First-principles data

According to DFT (PBEsol), Ir<sub>2</sub>PdGa [No. 123] (constrained to the Ir<sub>2</sub>NiGa lattice) has a lowest optical phonon frequency at Γ (imaginary shown as negative) of 39.26 cm⁻¹. At the r2SCAN meta-GGA level, monoclinic BaCO<sub>3</sub> shows a lowest optical phonon frequency at Γ (imaginary shown as negative) of 62.34 cm⁻¹. According to PET-OMat-S (machine-learned potential), ZrFeIrIn [F-43m] has a lowest optical phonon frequency at Γ (imaginary shown as negative) of 157.3 cm⁻¹. At the rVV10 level, HfTi4S3Se7 [P3m1] (on the lattice of HfSn4S3Se7) shows a lowest optical phonon frequency at Γ (imaginary shown as negative) of -72.29 cm⁻¹.